When the (01-2) surface plane of Zr3Y4O12 [P-1] is calculated with r2SCAN, the E_surf is 0.99 J m-2.